compound, space group, system, method, result
GdAgHg7Cd3Te4Se8, P1, (010) surface, r2SCAN+rVV10, specific surface energy 0.3 J m-2
CsC8, P6222, -, DFT-r2SCAN, bulk modulus 104 GPa
(0001) rhombohedral Hf₄N₅ surface, R3̄m, -, DFT-r2SCAN, specific surface energy 0.7 J m-2
rhombohedral BeZnS₂, R3m, -, DFT-r2SCAN, calculated VBM–CBM gap 3.3 eV